Simulation summary

cubic Sc2O3 (Ia-3), Ga migration by the interstitial mechanism, path: the lowest for long-range travel, charge +3 by PBEsol (remark: not checked against measurements) -> lowest principal value of the saddle's elastic dipole less the ground state's orientation average (positive if it expands the crystal) -1.5 eV, middle principal value of the saddle's elastic dipole less the ground state's orientation average (positive if it expands the crystal) 9.1 eV, highest principal value of the saddle's elastic dipole less the ground state's orientation average (positive if it expands the crystal) 12.7 eV